{"compound": "In3AlAs4", "space_group": "Pmm2", "system": "neutral As vacancy (next to 1 Al and 3 In), 32-atom cell, from the pure elements", "method": "DFT (LDA)", "remark": "doubtful: it includes the strain energy of another functional's geometry", "defect formation energy [eV]": 3.16}